{"formula": "clean (111) surface of aluminum", "case": "surface Al atom (bonded to 9 Al, and to Ga of the adsorbate; level with the adsorbate-free surface's top heavy atom; one of 3 alike) beside the adsorbed product of the step GaMe3 → GaMe2* + Me*, surface coverage 0.91 nm⁻²", "xc": "r2SCAN ΔSCF on r2SCAN+rVV10 geometries", "remark": "its lab check passed, but had no case like this; the product may have lower forms", "E_B(Al 2p3/2) (E_F = 0, calibrated to one experimental line) [eV]": 72.60, "ΔE_B(Al 2p3/2) relative to the substrate line [eV]": -0.05, "Al 2p3/2 XPS shift due to initial-state effects, measured from the substrate's own peak [eV]": 0.04, "final-state contribution to the Al 2p3/2 core-level shift relative to the substrate peak [eV]": -0.09}
{"formula": "pristine (0001) facet of α-phase Al₂O₃", "case": "surface Al atom (bonded to 3 O, and to Cl of the adsorbate; 0.5 Å above the adsorbate-free surface's top heavy atom) beside reacted SiMe2Cl2 (split into C2H6ClSi (on O) and Cl (on Al)), surface coverage 0.73 nm⁻²", "xc": "r2SCAN ΔSCF on r2SCAN+rVV10 geometries", "remark": "its lab check passed, but had no case like this; its calibration, in a metal, may not carry over; other products may be lower", "Al 2p3/2 core ionization energy (relative to the vacuum level of the surface with no adsorbate, calibrated using one experimental peak) [eV]": 77.92}
{"formula": "clean (10-10)-oriented AlN surface", "case": "surface Al atom (bonded to 3 N, and to C of the adsorbate; 0.1 Å above the adsorbate-free surface's top heavy atom) beside reacted AlEt3 (split into C4H10Al (on Al and N) and C2H5 (on Al)), surface coverage 1.08 nm⁻²", "xc": "PBEsol ΔSCF on r2SCAN+rVV10 geometries", "remark": "its lab check passed, but had no case like this; its calibration, in a metal, may not carry over; other products may be lower", "Al 2p3/2 core ionization energy (relative to the vacuum level of the surface with no adsorbate, calibrated using one experimental peak) [eV]": 77.45}